With PBE, we obtain for kappa-Fe3AlC (uniaxial strain ε = +1.5% along [001]) a N(E) within ~0.2 eV of EF of 0.954 states/eV per atom, a spin polarisation in the vicinity of the Fermi level of -53.83 % and a maximum local spin moment of 1.065 Bohr magnetons.